DFT results

C6H6 adsorbed on Ir(100); r2SCAN+rVV10//rev-vdW-DF2 (remark: the same calculation in rev-vdW-DF2 missed its lab check on binding energies); harmonic ΔG$_{ads}$ at 200 °C, 10 Pa: -2.29 eV; harmonic ΔG$_{ads}$ at 300 °C, 10 Pa: -2.03 eV; harmonic ΔG$_{ads}$ at 400 °C, 10 Pa: -1.76 eV
cyclo[CH$_{2}$CH$_{2}$CH$_{2}$CH$_{2}$CH$_{2}$]* on Sc/Si-terminated ScSi (010) (cell axes c < a < b); r2SCAN+rVV10//rev-vdW-DF2 (remark: the same calculation in rev-vdW-DF2 missed its lab check on binding energies); harmonic ΔG$_{ads}$ at 200 °C, 10 Pa: 0.65 eV; harmonic ΔG$_{ads}$ at 300 °C, 10 Pa: 0.90 eV; harmonic ΔG$_{ads}$ at 400 °C, 10 Pa: 1.15 eV
Cu(P(CH3)3)(acac) adsorbed on Al/Cu-terminated θ-CuAl2(101), acac: acetylacetonate; RPBE//rev-vdW-DF2 (remark: the same calculation in rev-vdW-DF2 missed its lab check on binding energies; some starts fell apart, so it may be short-lived); harmonic ΔG$_{ads}$ at 200 °C, 10 Pa: 0.59 eV; harmonic ΔG$_{ads}$ at 300 °C, 10 Pa: 0.89 eV; harmonic ΔG$_{ads}$ at 400 °C, 10 Pa: 1.19 eV
Ni(Me-amd)2 adsorbed on Ni/Si-terminated NiSi(010) (axes b < a < c), Me-amd: N,N'-dimethylacetamidinate; r2SCAN+rVV10//rev-vdW-DF2 (remark: the same calculation in rev-vdW-DF2 missed its lab check on binding energies; the surface itself rearranges; some starts fell apart, so it may be short-lived); harmonic ΔG$_{ads}$ at 200 °C, 10 Pa: -3.72 eV; harmonic ΔG$_{ads}$ at 300 °C, 10 Pa: -3.36 eV; harmonic ΔG$_{ads}$ at 400 °C, 10 Pa: -3.00 eV
Hf(N(CH3)2)4 adsorbed on Si-terminated HfSi(210) (axes b < c < a); optB88-vdW//rev-vdW-DF2 (remark: the same calculation in rev-vdW-DF2 missed its lab check on binding energies); harmonic ΔG$_{ads}$ at 200 °C, 10 Pa: -0.90 eV; harmonic ΔG$_{ads}$ at 300 °C, 10 Pa: -0.50 eV; harmonic ΔG$_{ads}$ at 400 °C, 10 Pa: -0.11 eV
HCl at Al-terminated ZrAl$_{3}$(110) (D0₂₃ phase); optB88-vdW//rev-vdW-DF2 (remark: the same calculation in rev-vdW-DF2 missed its lab check on binding energies); harmonic ΔG$_{ads}$ at 200 °C, 10 Pa: 0.64 eV; harmonic ΔG$_{ads}$ at 300 °C, 10 Pa: 0.83 eV; harmonic ΔG$_{ads}$ at 400 °C, 10 Pa: 1.01 eV
Al(N(CH3)2)2(acac) adsorbed on Al-terminated Ni2Al3(10-11), acac: acetylacetonate; rev-vdW-DF2 (remark: this method missed its lab check on binding energies); harmonic ΔG$_{ads}$ at 200 °C, 10 Pa: -1.81 eV; harmonic ΔG$_{ads}$ at 300 °C, 10 Pa: -1.45 eV; harmonic ΔG$_{ads}$ at 400 °C, 10 Pa: -1.09 eV
CH3NCH2 adsorbed on Al/Ru-terminated RuAl(110); optB88-vdW//rev-vdW-DF2 (remark: the same calculation in rev-vdW-DF2 missed its lab check on binding energies); harmonic ΔG$_{ads}$ at 200 °C, 10 Pa: -0.48 eV; harmonic ΔG$_{ads}$ at 300 °C, 10 Pa: -0.20 eV; harmonic ΔG$_{ads}$ at 400 °C, 10 Pa: 0.07 eV
MoOI adsorbed on Si-terminated Mo5Si3(110); rev-vdW-DF2 (remark: this method missed its lab check on binding energies); harmonic ΔG$_{ads}$ at 200 °C, 10 Pa: -3.97 eV; harmonic ΔG$_{ads}$ at 300 °C, 10 Pa: -3.67 eV; harmonic ΔG$_{ads}$ at 400 °C, 10 Pa: -3.36 eV
adsorbed OCHCHCO on Rh(100); r2SCAN+rVV10//rev-vdW-DF2 (remark: the same calculation in rev-vdW-DF2 missed its lab check on binding energies); harmonic ΔG$_{ads}$ at 200 °C, 10 Pa: -2.03 eV; harmonic ΔG$_{ads}$ at 300 °C, 10 Pa: -1.72 eV; harmonic ΔG$_{ads}$ at 400 °C, 10 Pa: -1.41 eV
adsorbed CO on Hf/N-terminated HfN(100); RPBE//rev-vdW-DF2 (remark: the same calculation in rev-vdW-DF2 missed its lab check on binding energies); harmonic ΔG$_{ads}$ at 200 °C, 10 Pa: 0.26 eV; harmonic ΔG$_{ads}$ at 300 °C, 10 Pa: 0.48 eV; harmonic ΔG$_{ads}$ at 400 °C, 10 Pa: 0.70 eV
CH$_{3}$CH(CH$_{3}$)NC(CH$_{3}$)NC(CH$_{3}$)CH$_{3}$/NiAl(100) (Al-terminated); RPBE//rev-vdW-DF2 (remark: the same calculation in rev-vdW-DF2 missed its lab check on binding energies); harmonic ΔG$_{ads}$ at 200 °C, 10 Pa: -0.17 eV; harmonic ΔG$_{ads}$ at 300 °C, 10 Pa: 0.16 eV; harmonic ΔG$_{ads}$ at 400 °C, 10 Pa: 0.48 eV
BH$_{2}$N(C(CH$_{3}$)(NCH$_{3}$))(CH$_{3}$)(ads) on Co(0001); rev-vdW-DF2 (remark: this method missed its lab check on binding energies; a lower, chelated state may have been missed); harmonic ΔG$_{ads}$ at 400 °C, 10 Pa: -0.25 eV
Ti(CH$_{3}$CH(CH$_{3}$)O)4 on Ti$_{5}$Si$_{3}$ (0001), Si/Ti-terminated; r2SCAN+rVV10//rev-vdW-DF2 (remark: the same calculation in rev-vdW-DF2 missed its lab check on binding energies; run without spin, with rev-vdW-DF2's change with spin added); harmonic ΔG$_{ads}$ at 200 °C, 10 Pa: -2.22 eV; harmonic ΔG$_{ads}$ at 300 °C, 10 Pa: -1.85 eV; harmonic ΔG$_{ads}$ at 400 °C, 10 Pa: -1.47 eV
Al(CH3CH(CH2)CH3)I2 adsorbed on Al/Cu-terminated η2-CuAl(001) (axes b < c < a); optB88-vdW//rev-vdW-DF2 (remark: the same calculation in rev-vdW-DF2 missed its lab check on binding energies); harmonic ΔG$_{ads}$ at 200 °C, 10 Pa: -1.17 eV; harmonic ΔG$_{ads}$ at 300 °C, 10 Pa: -0.88 eV; harmonic ΔG$_{ads}$ at 400 °C, 10 Pa: -0.60 eV
adsorbed Si(CH$_{3}$)$_{3}$(OH) on W(110); r2SCAN+rVV10//rev-vdW-DF2 (remark: the same calculation in rev-vdW-DF2 missed its lab check on binding energies); harmonic ΔG$_{ads}$ at 200 °C, 10 Pa: 0.04 eV; harmonic ΔG$_{ads}$ at 300 °C, 10 Pa: 0.30 eV; harmonic ΔG$_{ads}$ at 400 °C, 10 Pa: 0.55 eV